DFT results

Within AM05, tetragonal GaAlPd5Ca (I4mm) (remark: doubtful: it includes the strain energy of another functional's geometry) is found to have a formation energy of -0.72 eV atom⁻¹.

Within DFT (PBEsol), tetragonal CrLi2NaO4 (I-42m) is found to have a cell volume per atom of 11.1 Å^3/atom.

Within DFT-LDA, orthorhombic Al3Ru4Nb (Cmmm) (remark: doubtful: it includes the strain energy of another functional's geometry) is found to have a formation energy of -0.63 eV atom⁻¹.

Within r2SCAN meta-GGA, rhombohedral Ga4NAs2P (R3m) (pressure: 2.5 GPa) is found to have a D(E) averaged from about 0.2 eV below to about 0.2 eV above E_F of 0.052 states/eV per atom.